When a substitutional Pt impurity at the Ga site (Pt_Ga) in gallium nitride (GaN) (charge -1, spin 1, about C3v symmetry, nucleus: Ga with 4 N at 1.93 to 1.95 Å, 6.38 Å from the atom with the most spin, mean of 6 alike) is calculated with HSE06 (remark: the isotropic part lacks core polarization), the isotropic ⁶⁹Ga hyperfine coupling a is 2.90 MHz and the axial ⁶⁹Ga hyperfine coupling b (A∥ = a + 2b) is 0.25 MHz.

When C on As's site next to Ga on As's site in zinc-blende GaAs (F-43m) (charge 0, spin 1/2, about Cs symmetry, nucleus: Ga with 3 Ga at 2.38 to 2.52 Å, part of the defect and with the most spin) is calculated with r²SCAN on HSE06 geometries (remark: probably depends on the cell's size; the isotropic part lacks core polarization; in a test radical the isotropic part was over 25% off the all-electron value), the isotropic ⁶⁹Ga hyperfine coupling a is -151 MHz and the axial ⁶⁹Ga hyperfine coupling b (A∥ = a + 2b) is 80.1 MHz.

When a substitutional Ca impurity at the Ga site adjacent to a substitutional Cl impurity at the O site (Ca_Ga–Cl_O) in monoclinic Ga2O3 (charge +2, spin 1, on the Ga site with 4 O at a mean 1.84 Å and the O site with 3 Ga at a mean 1.91 Å, about C1 symmetry, nucleus: Ga with 4 O at 1.81 to 1.89 Å, 1.89 Å from the atom with the most spin) is calculated with HSE06 (remark: the isotropic part lacks core polarization), the isotropic ⁶⁹Ga hyperfine coupling a is -30.9 MHz and the axial ⁶⁹Ga hyperfine coupling b (A∥ = a + 2b) is -0.62 MHz.